DFT results

With r²SCAN, we obtain for zirconium titanium germanide (ZrTi6Ge4) in R-3m a nearest neighbours (Zr–Ge) of 2.69 Å and a nearest neighbours (Ti–Ge) of 2.70 Å.
With r²SCAN+rVV10, we obtain for ferroelectric thiourea (CH4N2S) a nearest neighbours (H–N) of 1.01 Å, a nearest neighbours (C–N) of 1.33 Å and a nearest neighbours (C–S) of 1.71 Å.
Calculations on ZrO2 in P4/nbm with r²SCAN yield a nearest neighbours (Zr–O) of 2.05 Å.
Calculations on intermetallic SrCaAu2Al2 in P-3m1 with r²SCAN yield a nearest neighbours (Au–Al) of 2.62 Å, a nearest neighbours (Ca–Al) of 3.14 Å and a nearest neighbours (Sr–Au) of 3.46 Å.
With r²SCAN+rVV10, we obtain for barium strontium platinum silicide (BaSrPtSi) in R3m a nearest neighbours (Pt–Si) of 2.47 Å, a nearest neighbours (Sr–Si) of 3.21 Å and a nearest neighbours (Ba–Pt) of 3.33 Å.
With r²SCAN+rVV10, we obtain for TlSeS2 in P1 a nearest neighbours (S–S) of 2.04 Å, a nearest neighbours (Se–S) of 2.22 Å, a nearest neighbours (Tl–S) of 3.04 Å and a nearest neighbours (Tl–Se) of 3.06 Å.
With r²SCAN+rVV10, we obtain for lithium mercury gallium chloride (Li2HgGa2Cl6) in P-1 a nearest neighbours (Ga–Cl) of 2.22 Å, a nearest neighbours (Li–Cl) of 2.37 Å and a nearest neighbours (Li–Hg) of 3.12 Å.
Calculations on intermetallic La3Ni in Cmcm with r²SCAN yield a nearest neighbours (La–Ni) of 2.88 Å.
With r²SCAN, we obtain for sodium protactinium neptunium nitride (Na3Pa2NpN6) in C2/m a nearest neighbours (Np–N) of 2.23 Å, a nearest neighbours (Pa–N) of 2.27 Å and a nearest neighbours (Na–N) of 2.66 Å.
Calculations on monoclinic PrAl3(BO3)4 with r²SCAN yield a nearest neighbours (B–O) of 1.36 Å, a nearest neighbours (Al–O) of 1.84 Å and a nearest neighbours (Pr–O) of 2.39 Å.
Calculations on strontium copper uranium sulfide (SrCuUS4) in P21/m with r²SCAN yield a nearest neighbours (Cu–S) of 2.24 Å, a nearest neighbours (U–S) of 2.69 Å and a nearest neighbours (Sr–S) of 2.94 Å.
With r²SCAN+rVV10, we obtain for C6H14Cl5MoN2O2 in P-1 a nearest neighbours (H–C) of 1.09 Å, a nearest neighbours (C–O) of 1.25 Å, a nearest neighbours (N–C) of 1.28 Å, a nearest neighbours (C–Cl) of 1.67 Å, a nearest neighbours (Mo–O) of 1.67 Å and a nearest neighbours (Mo–Cl) of 2.36 Å.